Relaxed structures from a DFT study of these cases:
- bulk polar (Pca21) Hf0.5Zr0.5O2; ordered alloy, stress-free
- bulk fluorite-type CoSi2; stress-free
- a shorted capacitor of polar (Pca21) Hf0.5Zr0.5O2 (001) between Si-ended CoSi2(001) electrodes; 8 cation planes thick, ordered alloy, fluorite-type CoSi2 strained to fit the film, abrupt single-domain model

They can include metastable forms, forms that only their symmetry keeps from distorting, and reference structures, such as a clean host or a free molecule. Many lattices were held, and may come from another functional. Learned potentials proposed many of the starting structures, and made any amorphous part.

A periodic stack of film and electrode (6 Co, 8 Hf, 31 O, 16 Si and 8 Zr atoms), relaxed in r2SCAN+rVV10 with its third lattice vector free:
69
Lattice="0.0015 5.0351 0 -5.2453 0 0 2.6556 -0.0405 30.9782" pbc="T T T"
O -1.88 0.931 0.655
O -4.513 1.612 0.678
O -1.209 3.595 1.243
O -3.855 3.996 1.241
Hf 0.188 2.627 2.496
Zr -2.438 4.988 2.499
O -0.673 0.937 3.214
O -3.302 1.659 3.193
O -1.371 3.61 3.763
O -4.015 4.002 3.765
Zr -2.772 2.63 5.036
Hf -0.151 4.966 5.03
O -1.913 0.911 5.716
O -4.541 1.631 5.745
O -1.198 3.602 6.299
O -3.843 4 6.296
Hf 0.187 2.64 7.561
Zr -2.44 4.983 7.564
O -3.296 1.667 8.244
O -0.673 0.943 8.275
O -1.368 3.612 8.828
O -4.013 4.011 8.829
Zr -2.771 2.627 10.095
Hf -0.155 4.971 10.09
O -1.918 0.908 10.781
O 0.699 1.642 10.785
O -1.203 3.6 11.361
O -3.843 4.003 11.361
Hf 0.189 2.635 12.607
Zr -2.433 4.968 12.636
O -0.644 0.914 13.304
O -3.295 1.662 13.285
O -1.353 3.576 13.896
O -4.006 3.991 13.899
Zr -2.778 2.597 15.141
Hf -0.173 4.963 15.142
O -1.94 0.865 15.715
O 0.736 1.579 15.92
O 1.341 3.986 16.439
O -1.239 3.582 16.464
Hf 0.241 2.703 17.682
Zr -2.462 4.891 17.684
O -1.068 1.248 18.223
Si 1.517 1.257 19.844
Si -1.125 3.784 19.922
Si 1.485 3.77 19.891
Si -1.128 1.252 19.97
Co 0.188 0.026 21.241
Co -2.429 2.511 21.237
Si 1.498 1.268 22.642
Si -1.125 3.788 22.645
Si 1.497 3.782 22.648
Si -1.126 1.265 22.681
Co -2.445 0.015 24.036
Co 0.19 2.521 24.034
Si -1.125 1.276 25.416
Si 1.497 1.261 25.414
Si -1.133 3.788 25.361
Si 1.49 3.786 25.376
Co 0.173 -0.023 26.827
Co -2.443 2.563 26.825
Si 1.379 3.677 28.067
Si -1.249 3.904 28.073
Si 1.662 1.137 28.161
Si -0.962 1.405 28.162
O 1.275 3.655 29.742
O -1.354 3.923 29.746
Zr -0.121 2.596 30.944
Hf 2.507 4.899 30.971

A periodic stack of film and electrode (6 Co, 8 Hf, 31 O, 16 Si and 8 Zr atoms), relaxed in r2SCAN+rVV10 with its third lattice vector free:
69
Lattice="0.0015 5.0351 0 -5.2453 0 0 -2.0428 -0.0376 30.833" pbc="T T T"
Hf -0.126 5.018 0.003
O -1.804 1.004 0.726
O -4.485 1.646 0.742
O -3.807 4.055 1.052
O -1.161 3.636 1.26
Hf -5.065 2.637 2.491
Zr -2.429 4.982 2.476
O -0.683 0.973 3.235
O -3.293 1.663 3.193
O -4.018 4.026 3.697
O -1.376 3.639 3.766
Zr -2.76 2.622 5.015
Hf -5.389 4.976 5.017
O -1.894 0.926 5.723
O -4.53 1.638 5.733
O -1.184 3.611 6.289
O -3.827 4.006 6.262
Hf -5.048 2.641 7.543
Zr -2.426 4.982 7.551
O -3.288 1.667 8.232
O -0.661 0.947 8.263
O -1.357 3.613 8.816
O -4.002 4.011 8.808
Zr -2.762 2.626 10.077
Hf -5.387 4.973 10.074
O -1.908 0.906 10.757
O -4.535 1.641 10.78
O -1.189 3.601 11.349
O -3.833 4.004 11.344
Hf -5.042 2.647 12.602
Zr -2.422 4.973 12.61
O -5.884 0.926 13.287
O -3.268 1.678 13.261
O -1.34 3.6 13.884
O -3.987 4.015 13.884
Zr -2.763 2.6 15.122
Hf -5.393 4.993 15.116
O -1.914 0.886 15.756
O -4.54 1.661 15.791
O -3.851 4.02 16.449
O -1.204 3.585 16.451
Hf -4.972 2.743 17.664
Zr -2.354 4.86 17.698
O -6.213 1.238 18.306
O -3.606 1.358 18.31
Si -6.266 1.256 20.031
Si -3.608 1.253 20.035
Si -6.255 3.78 19.961
Si -3.664 3.79 19.965
Co -4.956 0.044 21.286
Co -2.329 2.517 21.279
Si -6.26 1.284 22.742
Si -3.644 1.283 22.737
Si -6.264 3.798 22.703
Si -3.634 3.803 22.703
Co -2.328 0.019 24.089
Co -4.948 2.55 24.089
Si -6.261 1.285 25.447
Si -3.637 3.804 25.426
Si -3.636 1.287 25.47
Si -6.255 3.806 25.455
Co -4.964 0.025 26.87
Co -2.308 2.558 26.863
Si -3.696 3.762 28.071
Si -3.669 1.32 28.184
Si -6.318 1.218 28.341
Si -6.235 3.745 28.268
O -3.604 3.935 29.728
Zr -4.813 2.512 30.72
